First-principles data

DFT-r2SCAN run on Ca2ScPd4Sn3 (space group P-4m2) finished: volume-normalized absorption cross section of a small nanosphere in water (400–700 nm) = 26 μm²/μm³, volume-normalized absorption cross section of a small nanosphere in water (700–1350 nm) = 7.5 μm²/μm³
DFT-r2SCAN run on CmRhIr (space group Imma, #74) finished: volume-normalized absorption cross section of a small nanosphere in water (400–700 nm) = 13 μm²/μm³, volume-normalized absorption cross section of a small nanosphere in water (700–1350 nm) = 2.9 μm²/μm³